1. PbAs2O6 in P-31m, neutral O vacancy: HSE06 hybrid DFT vacancy-induced change in total magnetic moment 0.00 μ_B